Computed values

With r2SCAN ΔSCF on r2SCAN+rVV10 geometries, we obtain for an F atom (in F4W; bonded to W) of the adsorbed product of the step O-H* + O-WF5* → (O)2WF4* + HF (earlier: WF6 binds at O-H and loses F as HF) on amorphous InGaZnO4 with a surface OH density of 6.9 nm⁻² (areal coverage of 0.86 per square nanometer) (remark: not checked against measurements; one small patch, and a learned potential made the glass; the surface is metastable, as it has a lower form; the product may have lower forms) a F 1s binding-energy shift excluding final-state relaxation, relative to F bound to W in gaseous WF6 of -1.62 eV.